Simulation summary

C₂₄H₃₀N₆O₆S₂ (space group #2) by r2SCAN+rVV10 → energy of formation -0.29 eV/atom
LaNiRh (space group P-6m2) by r²SCAN → energy of formation -0.50 eV/atom
Se₅Y₂Zr (space group #62) by r²SCAN → field gradient Vzz (Y) 3.17 ×10²¹ V/m², field gradient's asymmetry (Y) 0.93, field gradient Vzz (Zr) 3.82 ×10²¹ V/m², field gradient's asymmetry (Zr) 0.71, quadrupole coupling size (Zr) 16.2 MHz, highest NQR line (Zr) 4.50 MHz
HgO₈Tc₂Y (space group #164) by r2SCAN+rVV10 → resistivity times mean free path along worst axis 135 ×10⁻¹⁶ Ω m², spin polarisation of current 99 %